First-principles data

Q: What does PET-MAD-S 1.6 (machine-learned potential) give for HfSnGe2Si2N8 [Pm] (remark: doubtful: the cell and its end members may not have kept one structure)?
A: The mixing enthalpy with respect to P21/m SnGeSiN4 and P21/m HfGeSiN4 is 2.859 meV per atom.